DFT results

Within rev-vdW-DF2//r2SCAN+rVV10, the reaction O-[C3H9Si]* + TiI4 → O-TiI3* + [C3H9Si]I at a full inhibitor layer of (dimethylamino)trimethylsilane (bound by SiMe3(NMe2) + H* → SiC3H9* + C2H7N; 2.8 per nm²), less one molecule per cell, on a-SiO2 with a surface OH coverage of 4.1 per nm² (in-plane cell area 1.45 nm²) (remark: not checked against measurements; one patch of a glass that a learned potential made; the slab has a lower form) is found to have a transition-state energy (relative to the separated reactants) of 1.81 eV, an activation barrier (from the adsorbed state) of 2.32 eV, a reaction energy (from the separated reactants to the adsorbed products) of 0.18 eV and a reaction energy (from the separated reactants to the separated products) of 0.11 eV.